Calculations on an In atom (neighbours O at 2.09, 2.11, 2.15, 2.23 and 2.25 Å; nearest metal Zn at 3.19 Å; 4.91 Å from the defect) at an O vacancy holding one H (charge 0; as H on metal; the missing O was bonded to 1 In and 2 Ga; nearest metals Ga at 1.7 Å, Ga at 1.9 Å, In at 2.4 Å, Ga at 3.4 Å and Zn at 3.5 Å) in amorphous InGaZnO_x (In/Ga/Zn molar ratio 1/4/1) with HSE06 on r2SCAN geometries (remark: not checked against measurements; a learned potential made the glass; it may ionize in a larger cell; this method's Ga and In couplings were 30 to 70% too small in two measured radicals; the isotropic part lacks core polarization; this form is never the stable one in HSE06) yield an isotropic part of the ¹¹⁵In hyperfine tensor of 208 MHz, a ¹¹⁵In hyperfine coupling tensor principal component (smallest in magnitude) of 204 MHz, a ¹¹⁵In hyperfine interaction along the principal axis of second-strongest coupling of 205 MHz and a strongest principal hyperfine coupling to the indium-115 nucleus of 214 MHz.
Calculations on an In atom (neighbours O at 2.10, 2.10, 2.13, 2.21 and 2.33 Å; nearest metal In at 2.99 Å; 1.94 Å from the defect) at an O vacancy with one H 3.0 Å away (charge 0; as H on metal; the missing O was bonded to 2 In, 1 Ga and 1 Zn; the metals nearest to the vacant site are In at 1.9 Å, In at 2.0 Å, In at 2.6 Å, In at 2.9 Å and In at 3.4 Å) in amorphous In-Ga-Zn oxide (In:Ga:Zn = 2:3:1) with LAK on r2SCAN geometries (remark: not checked against measurements; a learned potential made the glass; the structure isn't a minimum in HSE06; the isotropic part lacks core polarization; this form is never the stable one in HSE06) yield an isotropic part of the ¹¹⁵In hyperfine tensor of 889 MHz, a ¹¹⁵In hyperfine coupling tensor principal component (smallest in magnitude) of 836 MHz, a ¹¹⁵In hyperfine interaction along the principal axis of second-strongest coupling of 837 MHz and a strongest principal hyperfine coupling to the indium-115 nucleus of 993 MHz.